Relaxed structures from a DFT study of Ni on Si's site at the C core of the 90° Shockley partial in SiC (F-43m)

They can include metastable forms and reference structures, such as a clean host or a free molecule. Learned potentials proposed many of the starting structures, and made any amorphous part.

The defect in the dipole's cell (C288NiSi287, charge -1, net moment 1 μB), relaxed in r2SCAN:
576
Lattice="15.0888 -15.1411 0.0158 16.9147 15.1411 -0.0209 0 0 12.3218" pbc="T T T"
Si 17.451 -12.285 0.011
C 8.441 -7.882 0.015
C 15.649 -5.364 0.003
C 20.937 -5.373 0.003
Si 22.714 -4.771 0.02
Si 6.601 -4.693 0.01
C 22.78 -2.884 0.024
C 27.856 -2.943 0.019
C 6.525 -2.801 0.005
Si 2.872 -2.194 0.011
Si 14.038 -2.199 -0.001
C 2.613 -0.307 0.032
C 14.296 -0.316 0
Si 0.803 0.319 0.005
Si 6.048 0.362 0.016
C 27.24 2.137 0.003
C 16.276 2.21 -0.006
Si 23.532 2.747 0.04
Si 29.015 2.811 -0.008
Si 12.823 2.896 -0.003
C 18.152 4.734 -0.003
C 23.538 4.693 0.029
C 12.866 4.761 0.003
Si 25.343 5.32 -0.001
Si 14.63 5.374 0
Si 19.95 5.356 0
C 9.34 7.241 -0.006
C 14.638 7.249 0.004
C 19.966 7.256 0
Si 11.105 7.85 0.016
Si 16.401 7.886 -0.002
Si 21.755 7.891 0.004
C 11.084 9.709 0.043
C 16.365 9.772 -0.004
C 21.73 9.793 -0.005
Si 12.833 10.344 0.009
Si 18.127 10.409 -0.007
C 18.031 12.298 -0.014
Si 14.468 12.907 -0.013
Si 10.913 0.499 0.136
Si 24.562 -2.281 0.171
C 25.181 -0.484 0.761
Si 8.812 0.505 1.164
C 9.411 -2.732 1.447
C 26.655 -0.522 1.397
C 13.043 -12.94 1.546
Si 14.803 -12.3 1.549
C 14.734 -10.409 1.547
C 20.029 -10.366 1.529
Si 11.124 -9.811 1.55
Si 16.501 -9.773 1.546
C 11.129 -7.888 1.545
C 16.492 -7.885 1.544
C 21.777 -7.88 1.535
Si 12.928 -7.257 1.546
Si 23.548 -7.29 1.547
Si 18.263 -7.249 1.542
C 12.969 -5.354 1.545
C 18.298 -5.367 1.541
C 7.55 -5.295 1.546
Si 9.368 -4.662 1.506
Si 14.775 -4.731 1.543
Si 20.075 -4.747 1.542
C 20.163 -2.864 1.536
C 14.884 -2.838 1.544
Si 21.943 -2.262 1.548
Si 11.34 -2.153 1.524
Si 16.705 -2.204 1.535
C 22.199 -0.374 1.483
C 16.941 -0.318 1.521
Si 18.771 0.313 1.491
Si 30.164 0.304 1.511
C 3.257 2.23 1.533
C 13.646 2.217 1.538
C 18.956 2.202 1.525
C 8.446 2.319 1.464
Si 26.257 2.715 1.547
Si 15.424 2.847 1.537
Si 20.791 2.807 1.528
Si 4.979 2.905 1.515
Si 10.198 2.946 1.522
C 15.494 4.733 1.539
C 20.842 4.714 1.539
C 26.239 4.663 1.538
C 10.218 4.794 1.536
Si 6.695 5.404 1.505
Si 11.989 5.378 1.542
Si 17.274 5.367 1.537
C 17.29 7.258 1.539
C 22.664 7.26 1.548
Si 13.75 7.866 1.547
Si 19.071 7.892 1.538
C 19.041 9.789 1.535
Si 15.464 10.392 1.538
Si 20.82 10.434 1.534
C 15.375 12.276 1.528
Si 17.109 12.93 1.525
C 16.886 14.82 1.521
Si 7.544 -7.231 1.556
C 23.548 -5.444 1.556
Si 25.3 -4.838 1.621
C 3.825 -2.81 1.555
Si 26.995 -2.352 1.578
Si 5.609 -2.142 1.567
C 5.335 -0.255 1.613
C 11.757 -0.3 1.587
Si 3.477 0.344 1.563
Si 13.501 0.326 1.555
Si 22.652 5.333 1.562
C 11.99 7.239 1.554
C 13.719 9.737 1.552
C 25.283 -3.001 1.717
C 24.372 2.125 1.653
Si 23.951 0.242 1.892
C 9.091 -0.276 2.892
Si 8.602 -2.103 3.02
C 19.554 -0.332 3.049
C 29.298 -0.342 3.028
Si 27.431 0.25 2.983
Si 21.354 0.272 3.01
Si 7.575 2.948 3.013
C 7.578 4.802 3.04
C 15.71 -12.927 3.089
Si 17.459 -12.287 3.092
C 12.048 -10.424 3.088
C 17.393 -10.402 3.086
Si 13.83 -9.785 3.086
Si 19.147 -9.759 3.079
C 8.441 -7.881 3.094
C 13.823 -7.888 3.085
C 19.133 -7.887 3.081
Si 15.608 -7.257 3.083
Si 20.897 -7.27 3.078
Si 10.236 -7.233 3.082
C 15.649 -5.366 3.082
C 20.909 -5.413 3.082
C 10.258 -5.302 3.069
Si 22.677 -4.839 3.088
Si 12.083 -4.705 3.085
Si 17.436 -4.734 3.08
Si 6.652 -4.635 3.092
C 22.686 -3.014 3.086
C 27.868 -2.926 3.121
C 12.167 -2.806 3.094
C 17.542 -2.847 3.076
C 6.647 -2.666 3.091
Si 2.866 -2.196 3.089
Si 14.028 -2.193 3.087
Si 19.335 -2.22 3.072
C 2.622 -0.306 3.088
C 14.297 -0.309 3.107
Si 0.818 0.322 3.072
Si 10.864 0.346 3.089
Si 16.106 0.322 3.08
C 11.013 2.236 3.057
C 16.282 2.21 3.074
C 21.654 2.163 3.09
C 27.242 2.156 3.066
C 5.82 2.353 3.067
Si 18.084 2.841 3.068
Si 29.025 2.814 3.061
Si 12.789 2.852 3.073
C 12.846 4.731 3.081
C 18.156 4.736 3.074
C 23.54 4.692 3.126
Si 25.35 5.327 3.082
Si 9.342 5.4 3.071
Si 14.619 5.358 3.08
Si 19.954 5.361 3.077
C 14.631 7.237 3.085
C 9.339 7.251 3.08
C 19.975 7.268 3.077
Si 11.109 7.845 3.1
Si 16.397 7.88 3.079
Si 21.77 7.911 3.082
C 11.096 9.693 3.128
C 16.362 9.767 3.078
C 21.762 9.835 3.074
Si 12.836 10.346 3.101
Si 18.124 10.407 3.074
C 18.028 12.296 3.066
Si 14.475 12.911 3.065
Si 6.011 0.502 3.215
Si 23.53 2.766 3.178
Si 24.368 -2.335 3.26
C 23.833 -0.506 3.753
Si 8.104 0.511 4.249
C 22.298 -0.497 4.408
C 8.436 2.321 4.548
C 13.036 -12.941 4.626
Si 14.803 -12.303 4.629
C 14.732 -10.41 4.628
C 20.027 -10.363 4.629
Si 11.146 -9.784 4.628
Si 16.5 -9.775 4.626
C 11.14 -7.873 4.622
C 16.489 -7.888 4.624
C 21.779 -7.879 4.619
Si 12.935 -7.25 4.624
Si 18.259 -7.254 4.621
Si 23.549 -7.281 4.635
Si 7.543 -7.23 4.634
C 12.974 -5.353 4.62
C 18.291 -5.375 4.621
C 23.548 -5.428 4.642
C 7.55 -5.298 4.631
Si 20.065 -4.764 4.62
Si 9.366 -4.663 4.622
Si 14.778 -4.731 4.622
C 20.141 -2.891 4.617
C 3.807 -2.828 4.624
C 14.889 -2.842 4.621
C 9.404 -2.733 4.618
Si 21.914 -2.324 4.608
Si 26.968 -2.277 4.637
Si 11.298 -2.155 4.649
Si 16.704 -2.205 4.617
Si 5.575 -2.143 4.628
C 26.744 -0.385 4.56
C 16.939 -0.319 4.615
Si 3.415 0.336 4.648
Si 13.438 0.337 4.645
Si 18.742 0.317 4.594
Si 30.158 0.306 4.58
C 3.25 2.23 4.622
C 13.634 2.218 4.618
C 18.944 2.207 4.61
Si 15.421 2.843 4.614
Si 20.772 2.824 4.613
Si 26.338 2.804 4.634
Si 4.974 2.91 4.619
Si 10.192 2.9 4.596
C 15.492 4.73 4.618
C 20.835 4.726 4.621
C 26.277 4.712 4.62
C 10.214 4.765 4.606
Si 22.644 5.349 4.643
Si 6.697 5.402 4.592
Si 11.984 5.367 4.624
Si 17.273 5.364 4.616
C 11.989 7.23 4.636
C 17.289 7.254 4.618
C 22.661 7.268 4.627
Si 13.751 7.86 4.628
Si 19.069 7.888 4.617
C 13.724 9.729 4.632
C 19.037 9.782 4.613
Si 15.466 10.392 4.619
Si 20.814 10.426 4.613
C 15.379 12.28 4.609
Si 17.114 12.931 4.606
C 16.894 14.823 4.591
Si 25.306 -4.825 4.68
C 25.284 -2.975 4.735
C 5.161 -0.28 4.682
C 11.576 -0.27 4.692
C 24.555 2.148 4.733
Si 24.995 0.26 4.956
C 7.824 -0.283 5.959
Si 21.5 0.266 6.034
C 10.273 -5.327 6.15
Si 19.342 -2.217 6.148
Si 8.32 -2.137 6.092
C 19.624 -0.335 6.094
C 29.361 -0.344 6.133
Si 16.097 0.321 6.149
Si 27.564 0.259 6.096
C 21.681 2.166 6.126
C 5.871 2.258 6.144
Si 18.077 2.842 6.15
Si 7.585 2.935 6.101
C 7.577 4.791 6.126
Si 9.343 5.388 6.146
C 18.034 12.298 6.15
Si 14.474 12.904 6.148
C 15.704 -12.927 6.174
Si 17.452 -12.285 6.173
C 12.05 -10.417 6.171
C 17.392 -10.397 6.168
Si 13.832 -9.781 6.17
Si 19.145 -9.742 6.162
C 8.442 -7.878 6.175
C 13.823 -7.884 6.166
C 19.137 -7.869 6.162
Si 15.608 -7.256 6.165
Si 20.908 -7.252 6.159
Si 10.24 -7.242 6.163
C 15.648 -5.364 6.164
C 20.931 -5.38 6.163
Si 22.706 -4.782 6.18
Si 6.601 -4.692 6.171
Si 12.092 -4.717 6.161
Si 17.436 -4.733 6.161
C 22.76 -2.899 6.179
C 27.854 -2.924 6.171
C 6.525 -2.801 6.166
C 12.198 -2.824 6.159
C 17.542 -2.845 6.158
Si 2.874 -2.194 6.174
Si 14.038 -2.199 6.161
C 2.615 -0.307 6.196
C 14.296 -0.316 6.162
Si 0.807 0.321 6.171
Si 6.048 0.363 6.177
C 16.275 2.209 6.155
C 27.262 2.156 6.168
C 11.069 2.344 6.151
Si 23.539 2.769 6.212
Si 29.036 2.824 6.158
Si 12.823 2.895 6.158
C 18.151 4.734 6.157
C 23.542 4.696 6.179
C 12.867 4.76 6.164
Si 25.348 5.331 6.163
Si 14.63 5.372 6.161
Si 19.947 5.358 6.16
C 9.34 7.241 6.155
C 14.639 7.247 6.166
C 19.965 7.258 6.16
Si 11.106 7.85 6.177
Si 16.402 7.885 6.16
Si 21.754 7.895 6.164
C 11.086 9.71 6.204
C 16.367 9.771 6.159
C 21.73 9.796 6.155
Si 12.832 10.349 6.167
Si 18.129 10.409 6.155
Si 24.531 -2.32 6.326
Si 10.914 0.499 6.297
C 25.058 -0.498 6.756
Si 8.813 0.505 7.325
C 26.583 -0.502 7.483
C 9.412 -2.731 7.608
C 22.16 -0.371 7.621
C 8.447 2.319 7.625
C 13.042 -12.94 7.713
Si 14.803 -12.3 7.715
C 14.733 -10.409 7.71
C 20.029 -10.366 7.69
Si 11.124 -9.81 7.713
Si 16.501 -9.773 7.708
C 11.129 -7.888 7.707
C 16.491 -7.885 7.705
C 21.777 -7.88 7.696
Si 12.928 -7.257 7.708
Si 23.548 -7.29 7.709
Si 7.544 -7.229 7.718
Si 18.262 -7.249 7.703
C 12.968 -5.354 7.707
C 18.297 -5.368 7.702
C 23.546 -5.444 7.716
C 7.55 -5.294 7.707
Si 9.368 -4.661 7.668
Si 14.775 -4.731 7.706
Si 20.073 -4.748 7.703
C 20.158 -2.865 7.695
C 3.825 -2.81 7.717
C 14.884 -2.838 7.707
Si 21.935 -2.258 7.706
Si 26.972 -2.336 7.718
Si 11.341 -2.153 7.686
Si 16.704 -2.204 7.699
Si 5.61 -2.142 7.729
C 11.758 -0.3 7.748
C 16.941 -0.319 7.686
Si 3.477 0.344 7.727
Si 13.502 0.326 7.718
Si 18.769 0.313 7.657
Si 30.159 0.306 7.685
C 3.258 2.23 7.695
C 13.646 2.217 7.699
C 18.955 2.202 7.682
Si 26.253 2.72 7.714
Si 15.425 2.847 7.698
Si 20.789 2.81 7.684
Si 4.979 2.905 7.677
Si 10.198 2.946 7.683
C 15.495 4.732 7.701
C 20.841 4.717 7.696
C 26.238 4.665 7.698
C 10.218 4.794 7.697
Si 22.649 5.341 7.719
Si 6.695 5.404 7.667
Si 11.989 5.378 7.703
Si 17.275 5.367 7.699
C 11.99 7.239 7.715
C 17.291 7.257 7.7
C 22.663 7.264 7.703
Si 13.75 7.866 7.706
Si 19.071 7.892 7.699
C 13.719 9.738 7.708
C 19.042 9.788 7.697
Si 15.464 10.392 7.699
Si 20.821 10.434 7.696
C 15.374 12.276 7.688
Si 17.108 12.929 7.688
C 16.882 14.82 7.684
Si 25.298 -4.838 7.782
C 5.335 -0.255 7.774
C 24.367 2.131 7.79
C 25.274 -3.002 7.864
Si 23.915 0.262 7.989
C 9.091 -0.276 9.053
C 12.039 -10.433 9.25
C 17.393 -10.401 9.247
Si 13.823 -9.791 9.249
Si 19.147 -9.758 9.241
C 13.821 -7.892 9.246
C 19.134 -7.884 9.242
Si 15.606 -7.259 9.245
Si 20.899 -7.266 9.239
Si 10.234 -7.235 9.244
C 15.65 -5.367 9.243
C 20.913 -5.407 9.242
C 10.258 -5.303 9.231
Si 22.682 -4.828 9.249
Si 12.082 -4.706 9.246
Si 17.438 -4.733 9.242
C 22.701 -2.998 9.242
C 17.546 -2.846 9.239
Si 14.029 -2.193 9.25
Si 19.343 -2.217 9.235
Si 8.602 -2.103 9.181
C 2.621 -0.306 9.25
C 19.566 -0.331 9.216
C 29.262 -0.346 9.182
Si 27.342 0.236 9.161
Si 0.815 0.321 9.236
Si 16.109 0.322 9.244
Si 21.371 0.282 9.171
C 27.215 2.139 9.231
C 11.013 2.236 9.218
C 16.283 2.21 9.235
C 21.644 2.17 9.241
C 5.82 2.353 9.229
Si 18.086 2.84 9.229
Si 29.005 2.801 9.228
Si 7.576 2.948 9.174
Si 12.789 2.852 9.234
C 12.846 4.731 9.242
C 18.157 4.735 9.236
C 7.578 4.802 9.201
Si 25.344 5.321 9.248
Si 9.341 5.4 9.232
Si 14.619 5.359 9.24
Si 19.956 5.36 9.238
C 14.63 7.238 9.244
C 9.338 7.252 9.241
C 19.976 7.267 9.238
Si 16.397 7.88 9.24
Si 21.771 7.909 9.243
C 16.361 9.767 9.238
C 21.762 9.834 9.235
Si 18.124 10.407 9.235
C 18.026 12.295 9.228
Si 14.461 12.911 9.222
C 15.71 -12.928 9.252
Si 17.458 -12.287 9.254
C 8.44 -7.883 9.255
Si 6.653 -4.636 9.254
C 27.856 -2.927 9.26
C 12.168 -2.807 9.255
C 6.647 -2.666 9.252
Si 2.865 -2.197 9.251
C 14.299 -0.31 9.27
Si 10.864 0.346 9.25
Si 23.516 2.774 9.334
C 23.532 4.703 9.27
Si 11.108 7.846 9.261
C 11.092 9.694 9.288
Si 12.831 10.347 9.253
Si 24.394 -2.307 9.41
Si 6.012 0.502 9.376
C 23.898 -0.446 9.755
Si 8.104 0.511 10.41
C 22.37 -0.472 10.554
C 26.727 -0.463 10.735
Si 30.133 0.299 10.741
C 8.436 2.321 10.709
C 16.883 14.822 10.748
C 13.026 -12.946 10.786
Si 14.794 -12.307 10.79
C 14.728 -10.413 10.789
C 20.027 -10.362 10.79
Si 11.129 -9.801 10.79
Si 16.498 -9.776 10.787
C 11.135 -7.882 10.783
C 16.489 -7.887 10.785
C 21.778 -7.878 10.779
Si 12.93 -7.256 10.785
Si 18.261 -7.251 10.782
Si 23.547 -7.279 10.796
Si 7.543 -7.233 10.796
C 12.973 -5.356 10.781
C 18.297 -5.37 10.782
C 23.546 -5.427 10.802
C 7.55 -5.299 10.792
Si 20.075 -4.755 10.781
Si 25.301 -4.821 10.841
Si 9.365 -4.664 10.783
Si 14.778 -4.732 10.783
C 20.162 -2.879 10.778
C 3.807 -2.83 10.785
C 14.891 -2.842 10.782
C 9.404 -2.734 10.779
Si 21.947 -2.305 10.768
Si 26.974 -2.296 10.8
Si 11.297 -2.155 10.81
Si 16.708 -2.204 10.779
Si 5.574 -2.144 10.789
C 5.161 -0.281 10.842
C 16.947 -0.319 10.779
Si 3.415 0.336 10.808
Si 13.438 0.338 10.806
Si 18.755 0.316 10.76
C 3.251 2.23 10.783
C 13.635 2.219 10.779
C 18.945 2.207 10.773
Si 26.266 2.74 10.796
Si 15.422 2.844 10.775
Si 20.772 2.822 10.774
Si 4.975 2.911 10.78
Si 10.192 2.901 10.757
C 15.492 4.731 10.779
C 20.836 4.724 10.783
C 26.262 4.688 10.78
C 10.214 4.766 10.767
Si 22.647 5.344 10.804
Si 6.697 5.403 10.752
Si 11.983 5.368 10.784
Si 17.274 5.364 10.777
C 11.988 7.231 10.796
C 17.289 7.254 10.779
C 22.661 7.266 10.788
Si 13.749 7.862 10.786
Si 19.07 7.887 10.779
C 13.72 9.731 10.788
C 19.037 9.781 10.774
Si 15.462 10.394 10.778
Si 20.814 10.424 10.774
C 15.371 12.28 10.767
Si 17.106 12.931 10.765
C 25.28 -2.974 10.895
C 11.576 -0.27 10.853
C 24.464 2.176 10.857
Ni 24.858 0.185 11.246
C 7.824 -0.283 12.12
Si 21.545 0.274 12.204
C 15.703 -12.928 12.332
C 12.043 -10.425 12.331
C 17.392 -10.397 12.328
Si 13.825 -9.786 12.33
Si 19.145 -9.741 12.322
C 13.821 -7.887 12.327
C 19.139 -7.866 12.322
Si 15.607 -7.256 12.326
Si 10.238 -7.245 12.323
Si 20.91 -7.248 12.32
C 10.273 -5.329 12.31
Si 12.091 -4.718 12.321
Si 17.439 -4.732 12.322
C 12.198 -2.825 12.32
C 17.55 -2.843 12.319
Si 19.354 -2.215 12.309
Si 8.32 -2.137 12.253
C 19.65 -0.334 12.259
C 29.348 -0.344 12.294
Si 27.503 0.234 12.25
Si 16.098 0.322 12.309
C 21.674 2.165 12.296
C 5.871 2.258 12.305
C 11.069 2.344 12.312
Si 18.079 2.843 12.312
Si 7.585 2.935 12.261
C 7.577 4.79 12.287
Si 9.343 5.388 12.306
